Computed values

DFT-PBEsol predicts that Y3Ge4 (yttrium germanide) [Cmcm] (r2SCAN-optimized geometry with lattice parameters a < b < c) has a ballistic conductance per unit area across the (001) plane of 0.280 ×10¹⁵ S/m², a ballistic conductance per unit area across the (100) plane of 0.301 ×10¹⁵ S/m², a ballistic conductance per unit area across the (010) plane of 0.234 ×10¹⁵ S/m², a ballistic conductance per unit area across the (110) plane of 0.293 ×10¹⁵ S/m², a ballistic conductance per unit area across the (101) plane of 0.298 ×10¹⁵ S/m² and a ballistic conductance per unit area across the (011) plane of 0.239 ×10¹⁵ S/m². HSE06 on r2SCAN geometries gives 4H-SiC (P63mc) with P on 2.78% of the Si sites (1.3×10²¹ cm⁻³) (periodic array of neutral dopants, site beside 4 C (quasi-cubic), at the undoped r2SCAN lattice, site symmetry 3m, no spin-orbit coupling) (remark: this method missed its lab check; another form is close in energy, and other methods may prefer it) a calculated electron-induced band gap change in the pristine host (jellium model, equal carrier density) of -0.046 eV, an optical effective mass for the same electron doping modelled by a uniform neutralising background instead of dopants of 0.427 m0 and an unscreened ωp of the jellium-compensated pristine host at equal electron concentration of 2.08 eV. rev-vdW-DF2 gives SiCl2OCH(CH2N(CH3)2)(CH3) adsorbed on Ni/Si-terminated NiSi(010) (axes b < a < c) (remark: the surface itself rearranges) a smallest bond length between N of the adsorbate and Si of the surface of 2.09 Å, a smallest bond length between O of the adsorbate and Si of the surface of 1.99 Å, a minimum Si(ads)-Si(surf) bond distance of 2.34 Å, an internal C-C bond length of the adsorbate of 1.52 Å, a maximum C-N bond length within the adsorbate of 1.50 Å and an internal C-O bond length of the adsorbate of 1.49 Å. r2SCAN+SOC gives LaRh2B2C [I4/mmm] (geometry optimized at the r²SCAN level) a mean Fermi velocity vF of 5.72 ×10⁵ m/s. RPBE//rev-vdW-DF2 predicts that Ru(tmm)(CO)2 adsorbed on Ru(0001) precovered with 9.8 O per nm² (1.02 nm² cell, tmm: trimethylenemethane) (remark: the same calculation in rev-vdW-DF2 missed its lab check on clean surfaces) has a ΔEf [Ru(s), CH4(g), H2O(g), H2(g) reference] of 9.44 eV and a shift in adsorption energy vs. the clean surface (positive if weaker) of 1.74 eV. DFT-r2SCAN gives C on O's site next to Sr on Hf's site in monoclinic HfO2 [P21/c] (charge -2, at a 3-fold site of O, C1 symmetry, atom: the defect's C, with 1 O, 3 Hf and 1 Sr as neighbours) an on-site force constant along the stiffest axis (all other atoms fixed) of 32.4 eV/Å², a second-largest eigenvalue of the single-atom Hessian (all other atoms frozen) of 12.8 eV/Å² and a minimum principal value of the onsite force-constant tensor Φii (all other atoms clamped) of 8.96 eV/Å². ωB97M-V//ωB97X-D3(BJ) predicts that the vapor-phase conversion of Rh(CH2CHCH2)3 and Al(CH3)2Cl into Rh(CH2CHCH2)2Cl and Al(CH2CHCH2)(CH3)2 by exchange of ligands (remark: not checked against measurements) has an enthalpy of the singlet transition state for step 1 of 2 relative to the separated reactants at 298 K of 14.6 kJ/mol. ωB97M-V/C-PCM//B3LYP-D4 predicts that Si-N bond breaking by H3PO4(aq) in SiCN modeled as a Si(NH2)3-N(CH3)SiH3 cluster (3 additional explicit water molecules, 1 M etchant, associative mechanism) (remark: this method missed its lab check; probably overstates the barrier, as another protonated group would leave first; ωB97M-V's Si-N barriers are far below those from measured etch rates) has a ΔG‡ at 25 °C (maximum rise in G from the reactants or any prior minimum) of 61.8 kJ/mol and a log10 of the pseudo-first-order Eyring rate constant per bond in s⁻¹ at 25 °C and 1 mol/L etchant of 2.0. DFT-r2SCAN predicts that the complex formed by the O self-interstitial and an interstitial H atom (O_i–H_i) in hafnium zirconate (HfZrO4) [Pc] (polar orthorhombic phase, Hf and Zr in alternate (001) planes, charge +1, at a 3-fold site of O, C1 symmetry, atom: the defect's H, with 1 O and 1 Hf as neighbours) has an on-site force constant along the stiffest axis (all other atoms fixed) of 45.9 eV/Å², a second-largest eigenvalue of the single-atom Hessian (all other atoms frozen) of 3.14 eV/Å², a minimum principal value of the onsite force-constant tensor Φii (all other atoms clamped) of 2.27 eV/Å² and a harmonic ZPE(H) − ZPE(D) of 92 meV. r2SCAN+rVV10 predicts that a full inhibitor layer of (dimethylamino)dimethyl(3,3,3-trifluoropropyl)silane (bound by SiMe2(C2H4CF3)(NMe2) + H* → SiC5H10F3* + C2H7N) on amorphous Al2O3 with 7.2 OH per nm² (1.11 nm² cell, 1.8 molecules per nm²) (remark: one patch of a glass that a learned potential made; the slab has a lower form) has a HOMO level of the slab relative to vacuum of -6.48 eV and an E_CBM − E_vac of the slab of -1.91 eV. HSE06 ΔSCF on r2SCAN+rVV10 geometries predicts that an N atom (in C6H19HfN4; bonded to 2 C and Hf; one of 2 alike) of the adsorbed product of the step N-Hf(NEtMe)3* + N2H4 → N-Hf(NEtMe)2(NHNH2)* + HNEtMe (earlier: Hf(NEtMe)4 binds at N-H and loses NEtMe as HNEtMe) on Si3N4(0001) (β phase, NH2: 6.0 nm⁻², NH: 6.0 nm⁻²) (adsorbed at a surface density of 0.67 × 10¹⁴ per cm²) (remark: not checked against measurements; the product may have lower forms) has a nitrogen 1s core-level shift (CLS) from the N site with 2 C and one Hf as nearest neighbours in an isolated Hf(NEtMe)4 molecule of -1.59 eV. harmonic transition-state theory on rev-vdW-DF2 gives the reaction Co(iPr-amd)* + O* → Co(CH3CH(CH2)NC(CH3)NCH(CH3)CH3)* + OH* on Co(0001) (iPr-amd: N,N'-diisopropylacetamidinate) (remark: this method missed its lab check on barriers) a log10 k_fwd (s⁻¹ per site, unit coverages) at 200 °C of -2.3, a log10 k_fwd (s⁻¹ per site, unit coverages) at 300 °C of 0.2, a log10 k_fwd (s⁻¹ per site, unit coverages) at 400 °C of 2.0 and a 300 °C reverse rate constant per site at unit coverages, log10(k/s⁻¹) of 1.9.